DFT results

We ran r2SCAN meta-GGA on CdSe in No. 186 (hexagonal wurtzite, shear plane (0001), shear direction [1-100], cell otherwise free to deform) and found that its deformation energy (1.4% strain in shear) is 0.2 meV atom⁻¹, its deformation energy (3.5% strain in shear) is 1.4 meV atom⁻¹, its deformation energy (7% strain in shear) is 5.6 meV atom⁻¹, its deformation energy (10.5% strain in shear) is 12.5 meV atom⁻¹, its deformation energy (14% strain in shear) is 21.8 meV atom⁻¹ and its deformation energy (17.5% strain in shear) is 33.2 meV atom⁻¹.
We ran harmonic transition-state theory on rev-vdW-DF2 on the elementary step O3* ⟶ O2* + O* on a Ru(10-15) surface precovered with 2,4-dimethylpentadienyl (C7H11) at 1.2 nm⁻² (1.69 nm² cell, dmpd: 2,4-dimethylpentadienyl) (remark: this method missed its lab check on clean surfaces' barriers; no saddle was found on the path) and found that its log10 of the reactive uptake coefficient at 300 °C, excluding site blocking by the layer is 0.0.
We ran r2SCAN+rVV10 on GaEt3 adsorbed on W(110), with half a layer of O in threefold hollows (2×1) (adsorbed as the whole molecule, 0.88 per square nanometre) and found that its length of the shortest adsorbate-to-surface Ga-O bond is 2.26 Å, its largest-magnitude change in Ga-C bond length on adsorption (signed) is 0.032 Å and its largest-magnitude change in C-H bond length on adsorption (signed) is 0.029 Å.
When the band of the Si-N stretch of NH2 bonded to Si (2 modes per cell) at the reacting site after the step N-H* + Hf(NMe2)4 → N-Hf(NMe2)3* + HNMe2 on β-phase Si3N4 (10-10) surface with areal densities of 4.5 NH2/nm² and 4.5 NH/nm² (cell area 1.3 nm²) is calculated with DFT (PBEsol) (remark: the product may have lower forms), the mean internuclear distance r of the bonds taking part in the stretch is 1.741 Å.
We ran HSE06 hybrid DFT on the complex formed by a lutetium-on-hafnium substitution and a titanium-on-hafnium substitution (Lu_Hf–Ti_Hf) in monoclinic HfO2 in No. 14 (charge 0, spin 1/2, about C1 symmetry, nucleus: O with 3 Hf at 2.04 to 2.18 Å, 2.74 Å from the atom with the most spin) and found that its p-orbital spin population in the atom's PAW sphere is 0.039 electrons.
When an adlayer of Me-amd on Al/Cu-terminated θ-CuAl2(101) (1.88 nm² cell, Me-amd: N,N'-dimethylacetamidinate) is calculated with optB88-vdW//rev-vdW-DF2 (remark: not checked against measurements), the mean energy of formation per adspecies at a surface density of 0.5 nm⁻², relative to CH4(g), NH3(g) and H2(g) is 2.65 eV, the mean energy of formation per adspecies at a surface density of 1.1 nm⁻², relative to CH4(g), NH3(g) and H2(g) is 2.65 eV, the mean energy of formation per adspecies at a surface density of 2.1 nm⁻², relative to CH4(g), NH3(g) and H2(g) is 2.67 eV, the mean energy of formation per adspecies at a surface density of 2.7 nm⁻², relative to CH4(g), NH3(g) and H2(g) is 2.78 eV and the mean energy of formation per adspecies at a surface density of 3.2 nm⁻², relative to CH4(g), NH3(g) and H2(g) is 2.86 eV.
We ran HSE06 hybrid DFT on the complex formed by a boron-on-silicon substitution and a fluorine-on-oxygen substitution (B_Si–F_O) in hafnon (HfSiO4) (charge -1, spin 1/2, about Cs symmetry, nucleus: O with 1 Si at 1.65 Å and 2 Hf at 2.10 to 2.11 Å, 2.66 Å from the atom with the most spin) (remark: this charge is never the stable one) and found that its a_iso(¹⁷O) is -64.7 MHz, its ¹⁷O dipolar hyperfine coupling T (A∥ = a_iso + 2T) is -7.18 MHz, its nuclear quadrupole coupling constant of ¹⁷O is -2.43 MHz, its η_EFG is 0.61, its atomic spin population (Voronoi partitioning) is 0.056 electrons and its net s-electron spin within the atom's projector augmented-wave sphere is 0.007 electrons.
When the gas-phase dissociative electron attachment e⁻ + SeH(OSiMe3) → SeH + OSiMe3⁻ is calculated with B2GP-PLYP-D3(BJ)//ωB97X-D3(BJ) (remark: not checked against measurements), the thermochemical onset at 0 K is -0.25 eV.
When H absorbed interstitially beneath the Si/Ti mixed-terminated (131) surface of C54-type TiSi2 (with a < b < c, H at 1.4 atoms/nm², most stable configuration at most 2.15 Å beneath the surface) is calculated with rev-vdW-DF2, the z(H) − z(top atoms of clean surface) is -1.77 Å, the closest hydrogen–silicon contact distance is 1.74 Å, the closest hydrogen–titanium contact distance is 1.84 Å and the net charge on hydrogen (Bader partitioning) is -0.60 e.
We ran r2SCAN+rVV10 on a free-standing (100) film of 6 cation layers cut from polar orthorhombic (Pca21) ZrO2 (polar axis c, 1×2 cell, bare, doped with 1 Hf for Zr per 51 Å² cell, dopants in the outermost cation layer) (remark: not checked against measurements; the doped film is only metastable) and found that its layer-resolved mean bond-vector change on doping, cation layer 1 from the dopant side is 0.03 Å, its layer-resolved mean bond-vector change on doping, cation layer 2 from the dopant side is 0.01 Å, its layer-resolved mean bond-vector change on doping, cation layer 3 from the dopant side is 0.00 Å, its layer-resolved mean bond-vector change on doping, cation layer 4 from the dopant side is 0.00 Å, its layer-resolved mean bond-vector change on doping, cation layer 5 from the dopant side is 0.00 Å and its layer-resolved mean bond-vector change on doping, cation layer 6 from the dopant side is 0.00 Å.
When aqueous [Ca(C6H5O2)(H2O)5]⁺ (pentagonal bipyramidal, singlet, ligand bound by 1 phenolic O and 1 phenolic OH, protonated at coordinated phenolic O; ligand, in any protonation state: catecholate) is calculated with ωB97M-V/SMD//B3LYP-D4 with no outer waters, the Wiberg bond order between Ca and the ligand's phenolic O is 0.07, the Wiberg bond order from Ca to the ligand's phenolic OH is 0.05, the lowest Ca–OH2 Wiberg bond index is 0.05 and the maximum Ca–OH₂ Wiberg bond index is 0.07.
When a near-interface carbon interstitial in Al2O3/4H-SiC(0001) (3.6 Å into the 4H-SiC from interface 2, the C face, (000-1), of 4H-SiC against Al2O3, bonded to 1 C + 3 Si at charge +2, bonded to 1 C + 3 Si at charge -2) is calculated with TASK (remark: one site in one model; includes a wider rearrangement of the stack; not converged with the cell's size; the same calculation in HSE06 missed its lab check), the (-1/-2) charge transition level above the VBM of 4H-SiC is 1.90 eV.
We ran B3LYP-D4/C-PCM on the second transition state in the aqueous oxidation of the Si-H bond of SiH(SiH3)(OH)-H (a cluster model of silicon) by HO2⁻ (3 further explicit waters, etchant at 1 mol/L, multistep oxidation; at this point: H-O forms, Si-H breaks, O-O breaks and H transfer) and found that its interatomic distance r(Si-H) for the bond to the departing group is 1.629 Å and its magnitude of the unstable-mode frequency is 639 1/cm.
When a bilayer of MoSiGeN4 (N-Ge-N-Mo-N-Si-N from the bottom) on WSi2N4 in AbBcBbA CaAbAaC stacking (stacking sequence read from the bottom up, capital letters denote anions, lattice-matched by strain) is calculated with optB86b-vdW (remark: not checked against measurements), the VB edge position relative to E_vac on the upper side is -4.764 eV and the E_CBM − E_vac (top side) is -3.910 eV.
We ran HSE06 hybrid DFT on the complex formed by a fluorine-on-oxygen substitution and a phosphorus-on-silicon substitution (F_O–P_Si) in sinoite (Si2N2O) (most favourable atomic arrangement for each defect charge) (remark: not checked against measurements) and found that its defect relaxation volume in charge state -2 at EF = E_VBM is 18.6 Å3, its charge-state -2 relaxation volume, Fermi level pinned to the conduction band edge is 0.1 Å3, its biaxial strain coefficient of the formation energy ((001) plane, tensile strain positive) in charge state -2, Fermi energy at the valence-band maximum is -246 meV/% and its dE_f/dε (uniaxial stress ∥ [100], tensile ε > 0, q = -2, EF = E_VBM) is -97 meV/%.
When the reaction Si-N + HBr → Si-Br + H-N of one molecule with one Si-N bond in Si4O5N2 in non-crystalline form (for one typical Si–N bond of length 1.73 Å, Si bound to 3 O and 1 N, departing N bound to 3 Si, Si–N–Si angles of 111° and 117° to this bond) is calculated with PBE0-D3(BJ) on r2SCAN+rVV10 geometries (remark: the same calculation in r2SCAN+rVV10 missed its lab check on reaction energies; a learned potential made the glass; the attacked bond doesn't fully break), the energy of reaction from the separated gas molecule and glass, negative when energetically favored is 1.71 eV.
We ran HSE06 on r2SCAN geometries on an O atom (bonded to 1 Ga and 3 Zn; to 1 Ga and 2 Zn without the defect; 3.88 Å from the defect) at an O vacancy holding two H (charge +2; as one H on metal and a hydroxyl; the missing O was bonded to 1 Ga and 3 Zn; nearest metals Ga at 1.7 Å, Zn at 2.3 Å, Zn at 2.8 Å, Zn at 3.0 Å and Zn at 3.4 Å) in amorphous Ga-Zn oxide (Ga:Zn = 1:2) (remark: such values missed their lab check; a learned potential made the glass; the sign means little, as η is near 1) and found that its ¹⁷O C_Q is -2.70 MHz.
When an O atom (bonded to 2 Ga and 1 Zn at 1.81 to 1.94 Å) in a-Ga-Zn-O (cation ratio Ga:Zn = 2:1) (pristine structure from quench run 5) is calculated with r2SCAN with semicore states (remark: such values missed their lab check; a learned potential made the glass), the ¹⁷O C_Q is 5.02 MHz.
We ran LAK on r2SCAN geometries on R3m InGaZnO4 with 11.1% of the Ga atoms replaced by P (1.4×10²¹ cm⁻³) (host crystal with unmixed Ga and Zn layers at its undoped r2SCAN lattice constants, regularly spaced neutral dopants on sites with mirror symmetry only, without spin-orbit effects) (remark: not checked against measurements; another form is close in energy, and other methods may prefer it) and found that its Fermi level relative to the conduction band minimum is 1.838 eV.
We ran r2SCAN-D4/SMD//B3LYP-D4 on H3O⁺-mediated Sn–O bond hydrolysis in SnF3–OSn(OH)3 (SnO2 cluster model) in aqueous solution (extra explicit H2O: 3, etchant: 1 mol/L, reaction type: hydrolysis) (remark: this method missed its lab check; includes the metal's uptake of water; the metal may hold too few waters; forms with a further bridge, which can be much lower, were left out) and found that its complexation free energy at 25 °C (reactant complex minus separated reactants) is -161.8 kJ mol⁻¹, its Gibbs energy of the transition state relative to the separated reactants (Sn-O breaking and H transfer, 25 °C) is -98.3 kJ mol⁻¹ and its ΔGPC relative to isolated reactants (T = 25 °C) is -131.9 kJ mol⁻¹.
When the etch step *GaF2 + *O + HF(g) + H2O(g) → *GaF2-F + *O-H + H2O(g) (HF splitting its H-F bond over GaF2 and O, with H2O as the proton's relay) on beta-Ga2O3(010) bearing 2.9 terminal F/nm² and 8.7 bridging F/nm² after fluorination (at a site with one Ga that starts bonded to F at 1.75, F at 1.99, O at 1.87, O at 1.87 and O at 2.05 Å, 1.37 nm² cell) is calculated with r2SCAN+rVV10 (remark: the surface is metastable, as it has a lower form), the Ga-F distance at the transition state (a bond that the reaction forms) is 1.83 Å, the transition-state O-H distance, shorter of the two bonds made is 1.00 Å, the O···H distance in the TS, longer of the two bonds that form is 1.17 Å, the scissile F–H bond length in the transition structure is 1.57 Å and the scissile O–H bond length in the transition structure is 1.28 Å.
We ran PBEsol on HSE06 geometries on the complex formed by a sulfur-on-nitrogen substitution and an aluminum vacancy defect (S_N–Vac_Al) in wurtzite AlN (charge 0, spin 1, about Cs symmetry, nucleus: S with 3 Al at 2.25 Å, part of the defect, 2.98 Å from the atom with the most spin) (remark: the isotropic part lacks core polarization) and found that its ³³S hfcc a_iso is 14.7 MHz and its anisotropic ³³S hyperfine parameter b (A∥ = a + 2b) is 2.96 MHz.
We ran RPBE on rescaled r2SCAN geometries on an isolated 1.75 nm thick (100) slab of CoSi in No. 198 (32-atomic-layer slab, both surfaces Co/Si-terminated and cut 0.87 Å above the next Co/Si layer, ordered H adlayer on the top surface at 5.2 atoms/nm²) (remark: this method missed its lab check on elements' work functions) and found that its work function Φ averaged over both faces is 4.47 eV.
We ran RPBE//rev-vdW-DF2 on one more H atom on RhAl(110) with Al/Rh termination and 7.9 H per nm² already adsorbed (surface cell area 1.01 nm²) (remark: the same calculation in rev-vdW-DF2 missed its lab check on clean surfaces) and found that its energy of formation from H2(g) is 0.10 eV and its change in adsorption energy relative to the clean surface (positive = weaker binding) is 0.47 eV.
We ran r2SCAN on r2SCAN+rVV10 geometries on a Si atom (in ClH2Si; bonded to 2 H and Cl, and to O of the surface) of reacted SiH2Cl2 (split into ClH3OSi (with OH from the slab, with no bond to the surface) and Cl (on Al)) on hydroxylated α-Al2O3(0001), with 5.1 terminal OH and 5.1 bridging OH per nm² (coverage 0.73 per nm²) (remark: other products may be lower) and found that its ground-state q_Bader(Si) is 2.84 e, its Bader charge of Si with the core hole (hole charge included) is 2.28 e and its Bader electrons gained by the adsorbate upon core-hole creation (overestimates the charge transfer) is 0.26.
We ran ωB97M-V/SMD//B3LYP-D4 on the cleavage of the Ti–O bond by H2O2 (O–O bond retained) in water for the Ti(OH)3-OTi(OH)3 cluster model of TiO2 (1 M etchant, 3 more waters treated explicitly, bond from the metal to the incoming group forms first) (remark: this method missed its lab check; includes the metal's uptake of water; the metal may hold too few waters; forms with a further bridge, which can be much lower, were left out) and found that its complexation free energy at 25 °C (reactant complex minus separated reactants) is 2.0 kJ mol⁻¹, its ΔG_TS1 relative to the sum of the isolated reactants (Ti–O bond making, T = 25 °C) is 3.8 kJ mol⁻¹, its Gibbs free energy of the first intermediate (bond intact, new non-water ligand on the metal) relative to the separated reactants at 25 °C is -0.4 kJ mol⁻¹, its ΔG of TS2 vs. separated reactants (H transfer, 25 °C) is 6.5 kJ mol⁻¹, its Gibbs energy of the 2nd intermediate with respect to the infinitely separated reactants at 25 °C (bond retained, new group other than water coordinated to the metal) is -17.7 kJ mol⁻¹ and its free energy of the H-transfer transition state TS3 relative to the isolated reactants at 25 °C is -17.2 kJ mol⁻¹.
We ran optB88-vdW on rev-vdW-DF2 geometries on an ordered monolayer of the phosphonic acid C12H27O3P (R-PO(OH)2 → RPO3* + H2, R = dodecyl) on pristine (111) facet of Pt (areal density 4.28 nm⁻², 2-molecule supercell) (remark: not checked against measurements) and found that its reaction energy per molecule relative to the uncoated surface and gas-phase molecules (negative = favorable) is -1.24 eV.
When one impact of a neutral 25 eV Ar atom on bare (-111)-oriented monoclinic ZrO2 surface (normal incidence, aimed 0.1 Å from the highest Zr atom, on a line passing 1.71 Å from O at the top and 0.10 Å from Zr 0.9 Å below the top, slab at 0 K) is calculated with PBEsol on r2SCAN geometries (remark: not checked against measurements; one trajectory, not a mean; too near zero to tell its sign), the permanent energy change of the relaxed substrate and any sputtered or scattered species at rest, referenced to the unbombarded substrate and free projectile is 0.04 eV.
When missing O atom with 2 H atoms added, near the boundary of amorphous La2O3 on amorphous SiO2 (d_int = 1.6 Å (in a-SiO2, from interface #1)) is calculated with HISS (remark: one site in one model; the defect moves or rebonds away from this site; the passivant doesn't stay bonded at the defect; an unsure charge correction; its depth differs with its charge; not checked against measurements), the passivation reaction energy referenced to H2 molecules, with the Fermi level at mid-gap of amorphous La2O3 (negative = exothermic) is -2.46 eV.
We ran r2SCAN+rVV10 on a wurtzite AlN(0001) capacitor with short-circuited Pt(111) electrodes (8 cation planes thick, fcc Pt strained to fit the film, abrupt single-domain model, with 1 N removed and 1 O added for each outermost cation at its top interface, polarized toward the top interface) (remark: not checked against measurements; an electrode reconstructed) and found that its Pz(film center)/Pz(bulk) is 94 %.
When O-site N with added H close to the a-Al2O3/a-InGaZn4O7 interface (d_int = 6.4 Å (in a-InGaZn4O7, from interface #1)) is calculated with HISS (remark: one site in one model; includes a wider rearrangement of the stack; the same calculation in HSE06 missed its lab check), the thermodynamic charge-state transition energy (+5/+3) measured from the valence band top of amorphous InGaZn4O7 is 1.78 eV and the thermodynamic charge-state transition energy (+3/0) measured from the valence band top of amorphous InGaZn4O7 is 1.81 eV.
When an Al adatom on Re(0001) is calculated with DFT (PBEsol) (remark: the same calculation in r2SCAN+rVV10 missed its lab check on metal adatoms), the energy change on adsorbing an isolated atom on the surface (negative if bound) is -4.240 eV.